Calculated properties

Within PET-MAD-S 1.6 (machine-learned potential), VNb2CN2 (I4/mmm, No. 139) is found to have a c44 of 74.41 GPa, a Voigt-Reuss-Hill Poisson ratio ν_VRH of 0.314, a v_L (polycrystal) of 7.373 km s⁻¹, a S-wave velocity of the polycrystalline material of 3.842 km s⁻¹ and a θ_D^el of 585.2 K.
RbO3Br (R3m, No. 160) was studied in DFT-PBEsol, where its c44 equals 14.21 GPa, its Voigt-Reuss-Hill Poisson ratio ν_VRH equals 0.225, its v_L (polycrystal) equals 3.058 km s⁻¹, its S-wave velocity of the polycrystalline material equals 1.821 km s⁻¹ and its θ_D^el equals 230.6 K.
MoSiC2 (P-4m2, No. 115) was studied in SevenNet-0 (machine-learned potential), where its c44 equals 25.99 GPa, its Voigt-Reuss-Hill Poisson ratio ν_VRH equals 0.408, its v_L (polycrystal) equals 6.683 km s⁻¹, its S-wave velocity of the polycrystalline material equals 2.631 km s⁻¹ and its θ_D^el equals 392.1 K.
Within MACE-MPA-0 (machine-learned potential), HfTaNbN3 (I4mm) is found to have a c44 of 73.72 GPa, a Voigt-Reuss-Hill Poisson ratio ν_VRH of 0.348, a v_L (polycrystal) of 6.308 km s⁻¹, a S-wave velocity of the polycrystalline material of 3.049 km s⁻¹ and a θ_D^el of 454.6 K.
Within PET-OMAD-S (machine-learned potential), CsBi (P4/mmm, No. 123) is found to have a c44 of 18.86 GPa, a Voigt-Reuss-Hill Poisson ratio ν_VRH of 0.181, a v_L (polycrystal) of 2.503 km s⁻¹, a S-wave velocity of the polycrystalline material of 1.563 km s⁻¹ and a θ_D^el of 152.5 K.
Within PET-MAD-S 1.6 (machine-learned potential), GaB2P3 (P3m1, No. 156) is found to have a c44 of 90.02 GPa, a Voigt-Reuss-Hill Poisson ratio ν_VRH of 0.194, an empirical Vickers hardness estimate of 14.69 GPa, a v_L (polycrystal) of 8.459 km s⁻¹, a S-wave velocity of the polycrystalline material of 5.213 km s⁻¹ and a θ_D^el of 706.3 K.
Within PET-OMAD-S (machine-learned potential), HfMoCN (P3m1, No. 156) is found to have a c44 of 129.2 GPa, a Voigt-Reuss-Hill Poisson ratio ν_VRH of 0.255, a v_L (polycrystal) of 6.571 km s⁻¹, a S-wave velocity of the polycrystalline material of 3.768 km s⁻¹ and a θ_D^el of 560.9 K.
Pt3In (Pm-3m, No. 221) (on the lattice of Ag3In) was studied in DFT-PBE, where its c44 equals 32.52 GPa, its Voigt-Reuss-Hill Poisson ratio ν_VRH equals 0.345, its v_L (polycrystal) equals 2.837 km s⁻¹, its S-wave velocity of the polycrystalline material equals 1.379 km s⁻¹ and its θ_D^el equals 173.0 K. Measurements on unstrained Pt3In (Cu3Au type, Pm-3m) find a Debye temperature of 272 K (calorimetric, extrapolated to 0 K).